Calculated properties

We ran PBE against the same mixture on BeHf3Os3Si2 (P-62m) (compare: mixture) and found that its energy in PBE above the mixture of its competing phases is -44 meV per atom.

When Cu2Mo3Nb7Ti6 (P4mm) (compare: mixture) is calculated with PBE against the same mixture, the energy in PBE above the mixture of its competing phases is 38 meV per atom.

We ran PBE against the same mixture on CsF7HfRb2 (P4/mbm) (compare: mixture) and found that its energy in PBE above the mixture of its competing phases is 12 meV per atom.

When O4Sr2Th (Pbam) (compare: mixture) is calculated with PBE against the same mixture, the energy in PBE above the mixture of its competing phases is 12 meV per atom.